Computed values

Q: What does HSE give for monoclinic Cs2TiH4F10 (space group P21/c, #14)?
A: The calculated band gap is 7.14 eV.

Q: What does r²SCAN give for orthorhombic VNiRuIr (space group Pmmm, #47)?
A: The ε1 at 633 nm is -11 and the optical dielectric constant (imaginary part, 633 nm) is 57.

Task: estimate the r²SCAN result for rhombohedral Y2TiAl3 (space group R-3m, #166).
Answer: elastic shear modulus 63.2 GPa, Young modulus 151 GPa, Poisson's ratio (μ) 0.19, ρ 4.05 g/cm3, bulk modulus 82.0 GPa and AU 0.03

Task: estimate the r²SCAN result for tetragonal SmRu2Si2 (space group I4/mmm, #139).
Answer: ε1 at 633 nm 5.1 and optical dielectric constant (imaginary part, 633 nm) 16

Q: What does r²SCAN give for tetragonal Ti2Ir2Au (space group P4/mbm, #127)?
A: The distance between the nearest titanium and iridium atoms is 2.58 Å and the distance between the nearest iridium and gold atoms is 2.85 Å.

Task: estimate the HSE result for triclinic MgTi3V5O16 (space group P1, #1).
Answer: magnitude of the largest V magnetic moment within atomic spheres 1.49 Bohr magnetons

Task: estimate the r2SCAN+rVV10 result for C24H30N6O6S2 (space group P-1).
Answer: electron effective mass along an axis tilted 14 degrees from [1−10] 17 m₀

Q: What does r2SCAN+U give for monoclinic Mg2NiNb2O8 (space group C2/c, #15)?
A: The energy above the convex hull is 26 meV/atom and the ρ is 4.92 g/cm3.

Q: What does r²SCAN give for rhombohedral KTmS2 (space group R-3m, #166) (remark: 4f levels left out)?
A: The bandgap pressure coefficient αP is -46.7 meV/GPa, the calculated change in band gap per unit volumetric strain is 2.32 eV, the calculated change in the smallest direct energy gap per unit volumetric strain is 2.25 eV and the bulk modulus is 49.6 GPa.

Task: estimate the r²SCAN result for orthorhombic Zr6CoNi (space group Amm2, #38).
Answer: hyperbolic bandwidth 0.00 eV and mean ε2 over 800–2500 nm (interband only, no Drude term) 53

Q: What does r2SCAN+rVV10 give for UZrSe4 (space group C2/m)?
A: The U 6d contribution to N(EF) in states per eV per U atom is 0.088, the U 5f contribution to N(EF) in states per eV per U atom is 1.57, the Zr 4d contribution to N(EF) in states per eV per Zr atom is 0.39 and the Se 4p contribution to N(EF) in states per eV per Se atom is 0.045.

Q: What does r²SCAN give for tetragonal CaCu2Al2 (space group I4/mmm, #139)?
A: The reflectance dip wavelength is 670 nm and the reflectivity at the dip is 64 %.

Q: What does r2SCAN+rVV10 give for monoclinic SnH2F4 (space group Cc, #9)?
A: The average net Bader charge per Sn atom is 1.65 e, the average net Bader charge per H atom is 0.75 e and the average net Bader charge per F atom is -0.78 e.

Task: estimate the r²SCAN result for rhombohedral Pd6Te (space group R-3m, #166).
Answer: plasma energy 4.52 eV, RMS Fermi velocity 4.24 ×10⁵ m/s, ρλ 11.0 ×10⁻¹⁶ Ω m², minimum plasma frequency 3.83 eV, highest plasma frequency ωp in any direction 4.83 eV and resistivity–mean free path product along the best axis 9.94 ×10⁻¹⁶ Ω m²

Q: What does r²SCAN give for tetragonal Pd5InTe (space group P4/mmm, #123)?
A: The plasma energy is 3.55 eV, the RMS Fermi velocity is 4.49 ×10⁵ m/s, the ρλ is 19.7 ×10⁻¹⁶ Ω m², the minimum plasma frequency is 3.46 eV, the highest plasma frequency ωp in any direction is 3.72 eV and the resistivity–mean free path product along the best axis is 19.4 ×10⁻¹⁶ Ω m².

Task: estimate the r2SCAN+U result for Pu2Br2Cl3 (space group C2/m).
Answer: mean Bader basin volume V_Bader of Pu 21.5 Å3, mean Bader basin volume V_Bader of Br 32.9 Å3 and mean Bader basin volume V_Bader of Cl 27.0 Å3

Q: What does r²SCAN give for tetragonal La2Ni3AlGe4 (space group P-4m2, #115)?
A: The plasma energy is 4.13 eV, the RMS Fermi velocity is 5.11 ×10⁵ m/s, the ρλ is 16.1 ×10⁻¹⁶ Ω m², the minimum plasma frequency is 2.37 eV, the highest plasma frequency ωp in any direction is 4.77 eV and the resistivity–mean free path product along the best axis is 12.4 ×10⁻¹⁶ Ω m².

Q: What does r²SCAN give for monoclinic SrCa4Ga2 (space group P21/m, #11)?
A: The net magnetization is 0.02 μB/atom.

Q: What does r²SCAN give for tetragonal Ba2CuGa3Ge4 (space group P-4m2, #115)?
A: The calculated band gap is 0.00 eV.

Q: What does r2SCAN+rVV10 give for monoclinic C6H6N2O (space group P21/c, #14)?
A: The mean Bader basin volume V_Bader of C is 9.2 Å3, the mean Bader basin volume V_Bader of H is 4.7 Å3, the mean Bader basin volume V_Bader of O is 17.6 Å3 and the mean Bader basin volume V_Bader of N is 16.3 Å3.

Task: estimate the r2SCAN+rVV10 result for tetragonal LaSbTe (space group P4/nmm, #129).
Answer: small-sphere absorption in water over the 400–700 nm range 14 μm²/μm³ and small-sphere absorption in water over the 700–1350 nm range 9.3 μm²/μm³

Q: What does r2SCAN+rVV10 give for rhombohedral Cs3Y3ZrSe8 (space group R-3m, #166)?
A: The electron effective mass mn* (density of states) is 0.65 m₀, the effective DOS Nc (T = 300 K) is 1.3e+19 cm⁻³, the energy separation to the next conduction band is 0.19 eV, the hole mass is 0.73 m₀, the hole density-of-states effective mass is 1.8 m₀ and the effective density of states in the valence band at 300 K is 5.8e+19 cm⁻³.

Task: estimate the r²SCAN result for tetragonal BaPt4Al4 (space group I4/m, #87) (remark: metallic, and in good metals electrons carry most of the heat).
Answer: Pugh's ductility index (B/G) 3.36, longitudinal speed of sound 4.10 km/s, transverse elastic wave velocity vt 1.89 km/s, mean sound speed 2.13 km/s, T_Debye 235 K and minimum lattice thermal conductivity κ_min 0.60 W/(m·K)

Task: estimate the r²SCAN result for monoclinic Cu4Au3Ga2 (space group C2/m, #12).
Answer: absorptive part of the interband relative permittivity at 0.5 eV 125, absorptive part of the interband relative permittivity at 0.75 eV 61, absorptive part of the interband relative permittivity at 1 eV 36, absorptive part of the interband relative permittivity at 1.25 eV 24, absorptive part of the interband relative permittivity at 1.5 eV 17 and absorptive part of the interband relative permittivity at 2 eV 12